Simulation summary

When the reaction O-H* + Si2Cl6 → O-Si(SiCl3)Cl2* + HCl at a full inhibitor layer of (dimethylamino)trimethylsilane (bound by SiMe3(NMe2) + H* → SiC3H9* + C2H7N; 2.8 per nm²), less one molecule per cell, on amorphous SiO$_{2}$ film surface with an areal OH density of 4.1/nm² (1.45 nm² periodic slab model) is calculated with optB88-vdW//r2SCAN+rVV10 (remark: not checked against measurements; one patch of a glass that a learned potential made; the slab has a lower form), the transition-state energy (relative to the separated reactants) is 0.48 eV, the activation barrier (from the adsorbed state) is 1.29 eV, the shift of the transition-state energy by the inhibitor (inhibited less uninhibited surface, each at its best site) is 0.61 eV, the reaction energy (from the separated reactants to the adsorbed products) is -0.44 eV and the reaction energy (from the separated reactants to the separated products) is -0.08 eV.